We ran DFT-PBEsol on Cd2Zn5Te7 in R3m and found that its orientationally averaged effective hole mass (harmonic average) is 0.193 m_0.
When Ga₂S₅ (gallium sulfide) in I4/m is calculated with PBEsol+D3(BJ) (remark: doubtful), the orientationally averaged effective hole mass (harmonic average) is 0.850 m_0.
We ran optB86b-vdW on ordered Mg₀.₅Zn₀.₅PtO₃ in R3 and found that its orientationally averaged effective hole mass (harmonic average) is 1.897 m_0.
We ran r²SCAN+D3(BJ) on SrAs₂Sc₂O₇ in R32 and found that its orientationally averaged effective hole mass (harmonic average) is 1.989 m_0.